Calculations on SrMg2Sn2 (space group P4/nmm, No. 129) with r2SCAN yield an ε″ (interband, 0.5 eV) of 16, an ε″ (interband, 0.75 eV) of 7.7, an ε″ (interband, 1 eV) of 6.4, an ε″ (interband, 1.25 eV) of 6.3, an ε″ (interband, 1.5 eV) of 13 and an ε″ (interband, 2 eV) of 19.
With r2SCAN, we obtain for La4Ni2Al5 (space group P2/m, No. 10) an ε″ (interband, 3 eV) of 12 and an ε″ (interband, 5 eV) of 6.3.
Calculations on Y2Rh3GaSi4 (space group P-4m2, No. 115) with r2SCAN yield an ε″ (interband, 0.5 eV) of 65, an ε″ (interband, 0.75 eV) of 41, an ε″ (interband, 1 eV) of 29, an ε″ (interband, 1.25 eV) of 23, an ε″ (interband, 1.5 eV) of 17 and an ε″ (interband, 2 eV) of 12.
Calculations on Ba3Ir4Ga4 (space group I-43m, No. 217) with r2SCAN yield an ε″ (interband, 0.5 eV) of 59, an ε″ (interband, 0.75 eV) of 45, an ε″ (interband, 1 eV) of 14, an ε″ (interband, 1.25 eV) of 16, an ε″ (interband, 1.5 eV) of 18 and an ε″ (interband, 2 eV) of 16.
With r2SCAN, we obtain for Zr8Sn2C3N3 (space group P-3m1, No. 164) an ε″ (interband, 0.5 eV) of 63, an ε″ (interband, 0.75 eV) of 44, an ε″ (interband, 1 eV) of 38, an ε″ (interband, 1.25 eV) of 32, an ε″ (interband, 1.5 eV) of 26 and an ε″ (interband, 2 eV) of 22.
Calculations on LaYCo2Sn2C (space group Cm) with r2SCAN yield an ε″ (interband, 0.5 eV) of 34, an ε″ (interband, 0.75 eV) of 23, an ε″ (interband, 1 eV) of 17, an ε″ (interband, 1.25 eV) of 20, an ε″ (interband, 1.5 eV) of 20 and an ε″ (interband, 2 eV) of 16.
Calculations on Pd6Zn2P (space group P-62m) with r2SCAN yield an ε″ (interband, 3 eV) of 9.3 and an ε″ (interband, 5 eV) of 5.8.
Calculations on EuPdCuP2 (space group I-4m2, No. 119) with r2SCAN yield an ε″ (interband, 3 eV) of 10 and an ε″ (interband, 5 eV) of 8.1.